Calculated properties

When the lanthanum rhodium telluride LaRhTe (F4̄3m, No. 216) is calculated with r²SCAN, the density is 8.01 g/cm³, the energy above competing phases is 23 meV/atom and the cohesive energy is 5.14 eV/atom.
When the chromium rhenium fluoride CrReF₆ (I4/mmm, No. 139) is calculated with r2SCAN+U, the density is 4.43 g/cm³.